At the r2SCAN with half a core hole level, an O atom (neighbours Zn at 1.99 Å (which has 4 O), In at 2.14 Å (6 O), In at 2.23 Å (6 O), In at 2.35 Å (6 O)) in amorphous In-Ga-Zn oxide (In:Ga:Zn = 3:1:1) (defect-free, quenched sample 2, 1 eV broadening, energy scale calibrated to ZnO's measured peak) (remark: such values missed their lab check; a learned potential made the glass) shows an oxygen K-edge XAS onset (0.25 Mb cross-section threshold) of 531.60 eV, a centroid energy of the O K-edge absorption spectrum between 528 and 548 eV of 538.38 eV, an O K-edge NEXAFS peak position (1st of 3) of 533.4 eV, an absorption peak position E_peak at the O K edge (peak 2 of 3) of 537.2 eV and an energy of the 3rd of 3 peaks in the O K-edge XAS spectrum of 539.4 eV.
At the LAK with a full core hole on r2SCAN geometries level, an O atom (neighbours Zn at 1.88 Å (which has 4 O), Ga at 1.91 Å (5 O), In at 2.09 Å (6 O)) in a-InGaZnO₄ model prepared by cooling at 3 K/ps (non-defective cell, melt-quench realization 3, spectrum broadened by 1 eV, photon energies calibrated using the experimental ZnO peak) (remark: such values missed their lab check; a learned potential made the glass) shows an oxygen K-edge XAS onset (0.25 Mb cross-section threshold) of 531.86 eV, a centroid energy of the O K-edge absorption spectrum between 528 and 548 eV of 538.53 eV, an O K-edge NEXAFS peak position (1st of 2) of 533.7 eV and an absorption peak position E_peak at the O K edge (peak 2 of 2) of 536.2 eV.